First-principles data

Calculations on an O atom (bonded to 1 In, 1 Ga and 1 Zn; 3.38 Å from the defect) at an O vacancy (charge 0; the missing O was bonded to 2 In, 1 Ga and 1 Zn; nearest metals Ga at 1.5 Å, Zn at 2.2 Å, In at 2.3 Å, In at 2.8 Å and Ga at 3.3 Å) in amorphous InGaZnO$_4$ quenched at 270 K/ps with r2SCAN (remark: such values missed their lab check; a learned potential made the glass) yield a ¹⁷O quadrupolar coupling constant C_Q of 5.24 MHz and a η$_Q$ of 0.39.